Computed values

Crystal  Space group  System  Functional  Remark  Electric quadrupole interaction constant eQV_zz/h of O-17 [MHz]
m-HfO2  -  Ca_Hf–Ta_Hf, charge -2, spin 1/2, about C1 symmetry, nucleus: O with 1 Hf at 1.98 Å, 1 Ta at 1.99 Å and 1 Ca at 2.33 Å, 1.99 Å from the atom with the most spin  PBEsol on HSE06 geometries  the sign means little, as η is near 1  -1.57
alpha-quartz SiO2  P3221  point defect Ir_i, charge 0, spin 1/2, about C1 symmetry, nucleus: O with 2 Si at 1.63 to 2.03 Å and 1 Ir at 1.97 Å, 1.97 Å from the atom with the most spin  r²SCAN on HSE06 geometries  the sign means little, as η is near 1  5.14